Computed values

crystal  space group  system  method  remark  result
the gas-phase dissociative ionization e⁻ + WCp2H2 → WCpH2⁺ + Cp + 2 e⁻  -  -  r²SCAN-D4//ωB97X-D3(BJ)  not checked against measurements  thermochemical reaction threshold ΔE(0 K) 12.03 eV
coherent, periodic (111) multilayer of perovskite-phase SrTiO3 and SrHfO3  -  repeat unit of 1 + 1 cation layers, cell fully relaxed in P21/c, pseudocubic a, b, c from shortest to longest  PBEsol  not checked against measurements  length of lattice vector a 3.975 angstrom; unit-cell edge length b 3.987 angstrom; unit-cell dimension c 3.987 angstrom; formula unit volume V_fu 63.19 Å³; average cation–anion–cation bond angle between linked octahedra 162.6 deg; maximum deviation of the cell angles from 90° 0.1 deg
SiBr* + H* → HBr* + Si* step on the Si-terminated (110) facet of Mo3Si  -  -  rev-vdW-DF2  not checked against measurements  surface reaction energy ΔE, each adsorbate in its own cell 0.71 eV
initially bare Al(110), after adsorbing 1.1 Cl per nm²  -  removal of one surface atom as AlCl(g), 0.90 nm² cell  RPBE//r²SCAN+rVV10  not checked against measurements; an upper bound  energy required for removal at the least strongly held site found, any ligands being taken from the surface 1.73 eV
gaseous Li(thd)  -  thd: 2,2,6,6-tetramethyl-3,5-heptanedionato  PBE0-D3(BJ)  -  electric dipole moment 1.67 D; HOMO energy level -6.14 eV; calculated HOMO–LUMO gap 5.48 eV; vibrational zero-point energy 744.4 kJ/mol; standard entropy S° at 298 K 506 J/(mol K); strongest IR band position (harmonic) 1499 cm⁻¹
InGaZnO4 with an amorphous structure  -  In atom (with a share of the trapped electrons; neighbours O at 2.19, 2.30, 2.37 and 2.56 Å; nearest metal Zn at 2.87 Å; 2.26 Å from the defect) at an O vacancy holding one H (charge -1; as H on metal; the missing O was bonded to 2 In and 2 Zn; nearest metals Zn at 1.6 Å, Zn at 2.2 Å, In at 2.3 Å, In at 2.6 Å and Zn at 3.1 Å)  HSE06 ΔSCF on r²SCAN geometries  not checked against measurements; a learned potential made the glass; it may ionize in a larger cell; metals trap two of the electrons, and in HSE06 such forms are almost never as stable as charge +1; includes a lasting rearrangement of the glass; without the cell's charged background, about 0.2 eV higher per unit of positive charge  XPS chemical shift ΔE_b of the In 3d level relative to its mean in the defect-free film -0.90 eV
InGaZnO4 (R3m) with F on 2.78% of the O sites (1.4×10²¹ cm⁻³)  -  crystal with Ga and Zn in separate layers, periodic array of neutral dopants, site beside 1 Ga and 3 Zn, at the undoped r2SCAN lattice, site symmetry m, no spin-orbit coupling  TASK on r²SCAN geometries  not checked against measurements; another form is close in energy, and other methods may prefer it  ΔE_VBM (doped minus undoped, host cores aligned) -0.116 eV; retained spectral weight at the valence band maximum (VBM) 86 %; fraction of the valence band edge state on fluorine 0.3 %; conduction-band shift ΔE_c relative to the undoped crystal, aligned at the host cores -0.118 eV; fraction of spectral weight preserved at the conduction band edge 99 %; F character at the bottom of the conduction band 0.4 %
isolated Sr⁰–Os⁰ atom pair  -  lowest-lying electronic state obtained  scalar-relativistic r²SCAN  -  E_HOMO at R = 0.8 Å -4.19 eV; E_HOMO at R = 0.9 Å -5.38 eV; E_HOMO at R = 1 Å -6.03 eV; E_HOMO at R = 1.1 Å -5.66 eV; E_HOMO at R = 1.2 Å -5.39 eV; E_HOMO at R = 1.3 Å -5.18 eV
TiC  Fm-3m  Au solute, rich conditions defined by equilibrium with the elemental solids or by vacancy formation energies falling to zero, other intermetallic or compound phases disregarded  RPBE on r²SCAN geometries  the same calculation in r2SCAN missed its lab check  activation energy for C-vacancy-mediated diffusion at equilibrium under Ti-rich conditions, referenced to the most stable site 2.76 eV; equilibrium activation energy Q for diffusion via C vacancies in the C-rich limit, measured from its lowest-energy site 3.26 eV
TaRuTe4  Pmn2_1  r2SCAN-relaxed structure, a < b < c  PBEsol  without dispersion, so weakly bound layers or chains may lie too far apart  ρλ along the a axis at constant λ 23.3 ×10⁻¹⁶ Ω m²; product of bulk resistivity and electron mean free path for current along b, with constant mean free path 116 ×10⁻¹⁶ Ω m²; resistivity–mean free path product for transport along c, constant-λ approximation 155 ×10⁻¹⁶ Ω m²; ρ·λ (constant-MFP model, with ρ taken as 3/Tr σ) 51.7 ×10⁻¹⁶ Ω m²
amorphous SiO2 with 4.1 OH per nm²  -  reaction O-H* + Hf(MeCp)2Me2 → O-Hf(MeCp)2Me* + CH4 (Hf(MeCp)2Me2 = dimethylbis(methylcyclopentadienyl)hafnium) at a full inhibitor layer of bis(dimethylamino)dimethylsilane (bound by SiMe2(NMe2)2 + H* → SiC4H12N* + C2H7N; 2.1 per nm²), 1.45 nm² cell  r²SCAN+rVV10  one patch of a glass that a learned potential made; the slab has a lower form  q_Bader of the reacting O atom at the transition state -1.50 e; q_Bader of the reacting H atom at the transition state 0.52 e; q_Bader of the reacting Hf atom at the transition state 2.18 e; q_Bader of the reacting C atom at the transition state -0.48 e
h-BN-like AlN with 16.7% Sc substitution on the cation sublattice, layers constrained to be planar  -  -2% biaxial strain relative to the wurtzite phase's (0001) plane, one Al40Sc8N48 SQS cell  LDA  not checked against measurements  unit-cell dimension a 3.100 angstrom; cell length c 4.478 angstrom